Calculated properties

Task: estimate the r²SCAN result for a (100) film of ThCo2As2 (about 8 Å thick (on the ordered crystal's own axes), with Ni for the outermost Co) (remark: doubtful).
Answer: work function 4.05 eV

Q: What does GGA-PBEsol give for tetragonal ordered Ba0.5Sr0.5Si2 (100) (space group #119) (9.0-Å-thick slab)?
A: The work function is 3.01 eV.

Task: estimate the r²SCAN result for the (010) surface of VWSi4 (space group Cmmm) (7.8 Å film).
Answer: work function 4.41 eV

Q: What does vdW-DF-cx give for the (100) surface of TaNi3 (space group Pmmn) (8.4 Å film)?
A: The work function is 4.56 eV.

Q: What does GGA-PBEsol give for the (001) surface of VPtNi (space group C2/c) (6.4 Å film)?
A: The work function is 5.13 eV.

Task: estimate the GGA-PBEsol result for the (010) surface of CoNiSi2 (space group Pmc21) (5.8 Å film).
Answer: work function 4.37 eV

Task: estimate the r²SCAN result for the (10-10) surface of AuZnGa (space group P-62m) (18.8 Å film).
Answer: work function 4.68 eV

Task: estimate the AM05 result for trigonal TiSi3C4 (11-20) (space group #156) (4.7-Å-thick slab).
Answer: work function 4.38 eV

Task: estimate the GGA-PBE result for monoclinic ordered W0.6Mo0.4 (100) (space group #12) (3.5-Å-thick slab).
Answer: work function 3.75 eV

Task: estimate the r²SCAN result for orthorhombic MgPb (100) (space group #51) (10.7-Å-thick slab).
Answer: work function 3.73 eV

Q: What does GGA-PBEsol give for orthorhombic WRuO4 (010) (space group #65) (13.7-Å-thick slab)?
A: The work function is 5.35 eV.

Task: estimate the r²SCAN result for hexagonal InC (0001) (space group #194) (12.5-Å-thick slab).
Answer: work function 4.47 eV

Q: What does r²SCAN give for tetragonal Sr2CuO4 (001) (space group #139) (12.1-Å-thick slab)?
A: The work function is 3.89 eV.

Task: estimate the vdW-DF result for orthorhombic ordered W0.5Mo0.5 (010) (space group #65) (4.4-Å-thick slab).
Answer: work function 4.25 eV

Q: What does GGA-PBE give for monoclinic CoNiGeSi (100) (space group #4) (4.6-Å-thick slab)?
A: The work function is 4.69 eV.

Task: estimate the GGA-PBEsol result for the (100) surface of MoP2 (space group C2/m) (14.7 Å film).
Answer: work function 4.63 eV